Computed values

Calculations on a freestanding sheet of VP$_2$S$_6$ (space group R3) (2-layer stack) with r²SCAN+D3(BJ) yield a largest on-site spin moment of 1.363 μB.
With PBEsol+DMFT, we obtain for a neutral V vacancy in SrV2O5 (space group P21/m) (32-atom cell) a largest long-lived d-shell local moment in the paramagnetic state of 0.981 μB and a largest unscreened (instantaneous) d-shell local moment of 1.623 μB.
With GGA-PBEsol, we obtain for a neutral gold-on-barium antisite defect in BaPd$_2$Au$_4$ (space group I4/mmm) (calculated in a cell of 28 atoms) (remark: doubtful) a DOS near E$_F$ (about ±0.4 eV) of 0.451 states/eV per atom.
Calculations on nickel-site iron in hexagonal perovskite barium nickel trioxide (1/6 substitution) with r²SCAN+rVV10 yield a total spin magnetic moment of the cell of 2 μB and a largest on-site spin moment of 1.857 μB.
With HSE, we obtain for Mg substituting for In in Sc3Zn2In (space group P4/mmm) (11.1% Mg) a DOS near E$_F$ (about ±0.4 eV) of 0.494 states/eV per atom.
Calculations on HfTi4MoSi4 (space group P4/m) with SCAN yield a calculated bandgap of 0.00 eV.
Calculations on a neutral vanadium-on-antimony antisite defect in SbVO$_4$ (space group I4$_1$md) (24 atoms per supercell, pure elements as reference) with r²SCAN+D3(BJ)-ATM (remark: doubtful: it includes the strain energy of another functional's geometry) yield a ΔE$_f$ of -2.95 eV.
Calculations on Ti$_4$MnTe$_4$ (space group I4/m) with GGA-PBEsol yield a D$_{calc}$ of 6.887 g/cm3, an average distance from each atom to its closest neighbor of 2.741 Å, an a-axis lattice constant of 9.845 Å, a length of lattice vector c of 3.766 Å, an average distance between Ti and its 7 nearest neighbours of 2.764 Å and an average distance between Mn and its 7 nearest neighbours of 2.797 Å.